DFT results

Crystal	Space group	System	Theory	Remark	Surface energy [J/m^2]
ScAlN2	P3m1	(11-20) surface, 5.0 Å film	MACE-MPA-0 (machine-learned potential)	-	1.5
Co2C	Pnnm	(100) surface, 6.5 Å film	PBEsol	-	2.7
CCrNTi	R3m, no. 160	(11-20) surface plane, d_slab = 4.4 Å	PBEsol	not the ground state	2.9
Na2PdC2	P-3m1	(11-20) surface, 6.7 Å film	r2SCAN	-	0.5